Computed values

Task: estimate the DD-RSH-CAM result for interstitial Cl in monoclinic ZrO2 (space group P21/c).
Answer: nearest-neighbour distance dNN of Cl (neighbour: O), charge +3 1.78 Å, nearest-neighbour distance dNN of Cl (neighbour: O), charge +1 1.83 Å, nearest-neighbour distance dNN of Cl (neighbour: O), charge 0 2.17 Å and nearest-neighbour distance dNN of Cl (neighbour: O), charge -1 2.46 Å

Q: What does DFT-r2SCAN give for interstitial Cl in α-Ga2O3 (space group R-3c)?
A: The nearest-neighbour distance dNN of Cl (neighbour: O), charge +5 is 1.52 Å, the nearest-neighbour distance dNN of Cl (neighbour: O), charge +3 is 1.79 Å and the nearest-neighbour distance dNN of Cl (neighbour: Ga), charge +1 is 2.19 Å.